DFT results

Q: What does ωB97M-V/SMD//B3LYP-D4 with no outer waters give for [Ru(C2H4NO2)2(OH)(H2O)] in water (octahedral, doublet, ligand bound by 2 amine N and 2 carboxyl O; ligand, in any protonation state: glycinate)?
A: The Ru IAO atomic charge is 1.24 e, the mean intrinsic atomic orbital charge per glycinate ligand is -0.44 e, the sum of IAO atomic charges over the coordinated water molecule is 0.19 e, the q_IAO(OH ligand) is -0.55 e, the highest IAO charge on any H atom is 0.443 e and the spin population ρ_s(Ru) is 0.88.